Computed values

Crystal, Symmetry, Case, Functional, Ionization potential [eV]
rhombohedral Cd2Zn3STe4, No. 160, "(11-20) surface plane, d_slab = 6.5 Å", LDA, 5.6
orthorhombic Ag2HgSI2, No. 36, "(100) surface plane, d_slab = 13.6 Å", r2SCAN+rVV10, 6.2